Calculated properties

- CaFeAl3 (space group Pm-3m): r²SCAN ε_2 at 3 eV excluding the intraband (Drude) term 19, ε_2 at 5 eV excluding the intraband (Drude) term 9.2
- ordered Mg2.5Zn0.5Au (space group Pbam): r²SCAN ε_2 at 0.5 eV excluding the intraband (Drude) term 147, ε_2 at 0.75 eV excluding the intraband (Drude) term 87, ε_2 at 1 eV excluding the intraband (Drude) term 56, ε_2 at 1.25 eV excluding the intraband (Drude) term 37, ε_2 at 1.5 eV excluding the intraband (Drude) term 22, ε_2 at 2 eV excluding the intraband (Drude) term 14
- Y3S4 (space group C2/m): r²SCAN ε_2 at 0.5 eV excluding the intraband (Drude) term 5.2, ε_2 at 0.75 eV excluding the intraband (Drude) term 4.5, ε_2 at 1 eV excluding the intraband (Drude) term 2.7, ε_2 at 1.25 eV excluding the intraband (Drude) term 3.5, ε_2 at 1.5 eV excluding the intraband (Drude) term 1.8, ε_2 at 2 eV excluding the intraband (Drude) term 0.77
- TiMnPd2 (space group I4/mmm): r²SCAN ε_2 at 3 eV excluding the intraband (Drude) term 18, ε_2 at 5 eV excluding the intraband (Drude) term 8.3
- Ba2Cu2SbP (space group P-6m2): r2SCAN+rVV10 ε_2 at 0.5 eV excluding the intraband (Drude) term 3.4, ε_2 at 0.75 eV excluding the intraband (Drude) term 0.17, ε_2 at 1 eV excluding the intraband (Drude) term 0.82, ε_2 at 1.25 eV excluding the intraband (Drude) term 2.5, ε_2 at 1.5 eV excluding the intraband (Drude) term 6.5, ε_2 at 2 eV excluding the intraband (Drude) term 9.9
- Rh5Sn2Ge (space group Pbam): r²SCAN ε_2 at 3 eV excluding the intraband (Drude) term 11, ε_2 at 5 eV excluding the intraband (Drude) term 8.7
- Ta3WCr8 (space group P3m1): r²SCAN ε_2 at 0.5 eV excluding the intraband (Drude) term 90, ε_2 at 0.75 eV excluding the intraband (Drude) term 60, ε_2 at 1 eV excluding the intraband (Drude) term 37, ε_2 at 1.25 eV excluding the intraband (Drude) term 36, ε_2 at 1.5 eV excluding the intraband (Drude) term 35, ε_2 at 2 eV excluding the intraband (Drude) term 37
- CaAg12 (space group I4/mmm): r²SCAN ε_2 at 3 eV excluding the intraband (Drude) term 1.3, ε_2 at 5 eV excluding the intraband (Drude) term 4.1
- LaMg2Al10 (space group Fmmm): r²SCAN ε_2 at 3 eV excluding the intraband (Drude) term 12, ε_2 at 5 eV excluding the intraband (Drude) term 3.0
- Ba2Ag3Zn4Sn (space group P-4m2): r²SCAN ε_2 at 0.5 eV excluding the intraband (Drude) term 80, ε_2 at 0.75 eV excluding the intraband (Drude) term 59, ε_2 at 1 eV excluding the intraband (Drude) term 35, ε_2 at 1.25 eV excluding the intraband (Drude) term 32, ε_2 at 1.5 eV excluding the intraband (Drude) term 28, ε_2 at 2 eV excluding the intraband (Drude) term 19
- RuRh3Zn2 (space group P4/mmm): r²SCAN ε_2 at 0.5 eV excluding the intraband (Drude) term 126, ε_2 at 0.75 eV excluding the intraband (Drude) term 76, ε_2 at 1 eV excluding the intraband (Drude) term 63, ε_2 at 1.25 eV excluding the intraband (Drude) term 59, ε_2 at 1.5 eV excluding the intraband (Drude) term 47, ε_2 at 2 eV excluding the intraband (Drude) term 30
- Hf3CuAl3Ge2 (space group P-62m): r²SCAN ε_2 at 0.5 eV excluding the intraband (Drude) term 61, ε_2 at 0.75 eV excluding the intraband (Drude) term 46, ε_2 at 1 eV excluding the intraband (Drude) term 45, ε_2 at 1.25 eV excluding the intraband (Drude) term 31, ε_2 at 1.5 eV excluding the intraband (Drude) term 27, ε_2 at 2 eV excluding the intraband (Drude) term 25
- CaPdPtIn2 (space group P4/nmm): r²SCAN ε_2 at 3 eV excluding the intraband (Drude) term 6.4, ε_2 at 5 eV excluding the intraband (Drude) term 5.0
- TiWAs4 (space group Cm): r²SCAN ε_2 at 0.5 eV excluding the intraband (Drude) term 24, ε_2 at 0.75 eV excluding the intraband (Drude) term 17, ε_2 at 1 eV excluding the intraband (Drude) term 15, ε_2 at 1.25 eV excluding the intraband (Drude) term 16, ε_2 at 1.5 eV excluding the intraband (Drude) term 19, ε_2 at 2 eV excluding the intraband (Drude) term 23
- Au2SiTe4 (space group I-42m): r2SCAN+rVV10 ε_2 at 0.5 eV excluding the intraband (Drude) term 47, ε_2 at 0.75 eV excluding the intraband (Drude) term 19, ε_2 at 1 eV excluding the intraband (Drude) term 20, ε_2 at 1.25 eV excluding the intraband (Drude) term 13, ε_2 at 1.5 eV excluding the intraband (Drude) term 6.2, ε_2 at 2 eV excluding the intraband (Drude) term 4.9
- CaIn4 (space group C2/m): r²SCAN ε_2 at 3 eV excluding the intraband (Drude) term 14, ε_2 at 5 eV excluding the intraband (Drude) term 3.6